Relaxed structures from a DFT study of the aqueous equilibrium [Fe(C3H4N2)(H2O)5]²⁺ + C3H4N2 ⇌ [Fe(C3H4N2)2(H2O)4]²⁺ + H2O; ligand, in any protonation state: pyrazole

They can include metastable forms and fragments. Learned potentials proposed many of the starting structures.

A dissolved species (6 C, 1 Fe, 16 H, 4 N and 4 O atoms, charge +2, quintet), relaxed in B3LYP-D4 in a continuum of water:
31
pbc="F F F"
Fe -0.774 -0.239 -0.551
C 2.986 1.029 -2.112
C 3.422 0.894 -0.797
C 2.287 0.467 -0.084
N 1.237 0.352 -0.908
N 1.68 0.696 -2.129
H 3.501 1.333 -3.021
H 4.421 1.078 -0.411
H 2.179 0.237 0.974
C -0.213 0.246 3.623
C 0.045 -1.122 3.624
C -0.139 -1.522 2.289
N -0.485 -0.474 1.529
N -0.524 0.586 2.358
H -0.199 0.989 4.418
H 0.326 -1.739 4.473
H -0.036 -2.509 1.841
O -0.393 -2.337 -1.011
O -1.283 1.923 -0.132
O -2.899 -0.64 -0.391
O -1.114 0.071 -2.697
H 1.032 0.675 -2.916
H -0.766 1.502 1.978
H -0.679 -2.652 -1.883
H -0.713 -2.999 -0.378
H -2.225 2.143 -0.211
H -0.825 2.559 -0.705
H -3.479 -0.204 -1.037
H -3.301 -0.471 0.477
H -1.391 -0.684 -3.241
H -1.677 0.813 -2.969

A dissolved species (6 C, 1 Fe, 14 H, 4 N and 3 O atoms, charge +2, quintet), relaxed in B3LYP-D4 in a continuum of water:
28
pbc="F F F"
Fe -0.679 0.347 0.762
C 2.755 -2.165 0.808
C 3.436 -0.953 0.872
C 2.426 0.022 0.942
N 1.214 -0.554 0.924
N 1.439 -1.88 0.841
H 3.106 -3.193 0.744
H 4.512 -0.799 0.868
H 2.512 1.105 1
C -1.484 0.68 -3.368
C -0.221 0.112 -3.513
C 0.241 -0.079 -2.201
N -0.68 0.344 -1.32
N -1.716 0.8 -2.049
H -2.223 1.004 -4.099
H 0.292 -0.129 -4.44
H 1.183 -0.495 -1.851
O -2.646 1.297 0.639
O -0.089 2.033 1.857
O -1.619 -1.15 1.894
H -2.75 2.205 0.965
H -2.508 -1 2.256
H 0.676 2.021 2.454
H -1.131 -1.656 2.564
H -0.746 2.627 2.256
H -2.533 1.177 -1.568
H -3.427 0.812 0.952
H 0.658 -2.533 0.81

A dissolved species (6 C, 1 Fe, 16 H, 4 N and 4 O atoms, charge +2, quintet), relaxed in B3LYP-D4 in a continuum of water:
31
pbc="F F F"
Fe -0.011 -0.028 0.023
C -0.918 3.415 2.338
C -1.387 2.507 3.282
C -1.182 1.244 2.698
N -0.628 1.374 1.485
N -0.477 2.697 1.288
H -0.868 4.502 2.338
H -1.818 2.73 4.255
H -1.407 0.254 3.09
C 0.88 -3.484 -2.283
C 1.352 -2.58 -3.23
C 1.153 -1.315 -2.648
N 0.598 -1.44 -1.434
N 0.442 -2.762 -1.234
H 0.825 -4.571 -2.28
H 1.78 -2.807 -4.203
H 1.381 -0.327 -3.043
O 1.94 -0.137 0.943
O 0.631 1.753 -1.207
O -1.976 0.044 -0.868
O -0.653 -1.807 1.255
H -0.067 3.019 0.41
H 0.031 -3.08 -0.356
H 2.689 -0.4 0.383
H 2.243 0.636 1.447
H 1.588 1.791 -1.366
H 0.229 1.787 -2.09
H -2.495 0.857 -0.756
H -2.049 -0.191 -1.807
H -0.22 -1.859 2.123
H -1.604 -1.822 1.448

A dissolved species (6 C, 1 Fe, 14 H, 4 N and 3 O atoms, charge +2, quintet), relaxed in B3LYP-D4 in a continuum of water:
28
pbc="F F F"
Fe -0.232 -0.654 -0.837
C -1.184 3.389 0.085
C 0.084 3.63 -0.435
C 0.533 2.376 -0.88
N -0.395 1.435 -0.651
N -1.426 2.072 -0.063
H -1.921 4.048 0.54
H 0.607 4.582 -0.482
H 1.478 2.104 -1.348
C 1.378 -2.024 2.817
C 1.369 -0.674 3.159
C 0.855 -0.019 2.029
N 0.571 -0.91 1.066
N 0.895 -2.117 1.565
H 1.689 -2.911 3.365
H 1.691 -0.229 4.097
H 0.679 1.042 1.863
O -0.05 -2.821 -1.073
O -2.288 -0.915 -1.175
O 0.939 -0.51 -2.568
H 0.577 -3.173 -1.726
H -2.833 -0.216 -1.572
H 1.05 -1.274 -3.157
H 0.758 -2.946 0.985
H -2.261 1.557 0.208
H 0.918 0.278 -3.135
H -2.63 -1.758 -1.516
H -0.853 -3.361 -1.159

A dissolved species (6 C, 1 Fe, 16 H, 4 N and 4 O atoms, charge +2, quintet), relaxed in B3LYP-D4 in a continuum of water:
31
pbc="F F F"
Fe -0.012 -0.026 0.013
C -0.841 3.417 2.379
C -1.435 2.514 3.256
C -1.268 1.259 2.643
N -0.622 1.388 1.476
N -0.373 2.703 1.338
H -0.721 4.498 2.42
H -1.918 2.735 4.204
H -1.582 0.275 2.988
C 0.841 -3.497 -2.297
C 1.415 -2.605 -3.197
C 1.236 -1.339 -2.612
N 0.599 -1.451 -1.438
N 0.369 -2.766 -1.268
H 0.735 -4.58 -2.313
H 1.896 -2.841 -4.144
H 1.534 -0.36 -2.981
O 1.954 -0.074 0.945
O 0.59 1.727 -1.225
O -2 -0.044 -0.869
O -0.614 -1.78 1.262
H 0.118 3.031 0.505
H -0.11 -3.079 -0.424
H 2.69 -0.342 0.371
H 2.254 0.733 1.395
H 1.398 1.628 -1.754
H -0.087 2.035 -1.849
H -2.557 0.725 -0.667
H -2.054 -0.162 -1.831
H 0.029 -2.024 1.946
H -1.462 -1.698 1.726

A dissolved species with 12 outer waters (6 C, 1 Fe, 40 H, 4 N and 16 O atoms, charge +2, quintet), relaxed in B3LYP-D4 in a continuum of water:
67
pbc="F F F"
Fe -0.309 -0.127 0.495
C -0.367 3.036 3.393
C -1.355 2.264 3.998
C -1.44 1.109 3.2
N -0.57 1.174 2.183
N 0.07 2.35 2.319
H 0.051 4.008 3.647
H -1.928 2.505 4.889
H -2.087 0.241 3.307
C 0.203 -3.515 -2.031
C 0.6 -2.599 -3
C 0.501 -1.344 -2.368
N 0.072 -1.487 -1.11
N -0.105 -2.806 -0.927
H 0.123 -4.6 -2.046
H 0.917 -2.81 -4.018
H 0.717 -0.353 -2.761
O 1.842 -0.155 0.94
O -0.294 1.644 -0.784
O -2.476 -0.18 0.167
O -0.461 -1.936 1.778
H 0.804 2.614 1.646
H -0.384 -3.135 -0.002
H 2.347 -0.825 0.411
H 1.94 -0.452 1.875
H 0.571 2.108 -0.699
H -0.536 1.549 -1.737
H -2.808 0.747 0.206
H -2.677 -0.501 -0.751
H 0.178 -1.868 2.521
H -1.37 -2.01 2.153
O -1.474 1.318 -3.195
H -1.112 1.494 -4.076
H -2.262 1.917 -3.086
O -5.299 0.451 -2.812
H -5.888 0.289 -2.059
H -4.537 -0.158 -2.676
O 3.315 -3.409 2.086
H 2.873 -4.266 1.983
H 3.321 -3.012 1.183
O -2.766 2.573 0.052
H -2.831 3.135 0.839
H -1.805 2.481 -0.139
O -3.701 2.728 -2.578
H -3.487 2.791 -1.622
H -4.35 1.989 -2.639
O -3.157 -1.842 2.268
H -3.644 -2.625 1.971
H -3.102 -1.253 1.48
O 1.781 -1.533 3.312
H 2.372 -2.268 3.002
H 2.007 -1.362 4.238
O -2.905 -0.88 -2.414
H -2.296 -0.215 -2.818
H -2.584 -1.749 -2.699
O 3.301 -2.054 -0.326
H 2.923 -2.481 -1.11
H 4.185 -1.706 -0.606
O 4.365 3.867 -0.394
H 4.717 3.648 -1.271
H 5.093 3.669 0.216
O 2.043 2.511 0.231
H 2.265 1.584 0.465
H 2.887 2.968 0.007
O 5.737 -1.003 -0.943
H 6.452 -1.659 -0.948
H 5.791 -0.578 -1.814
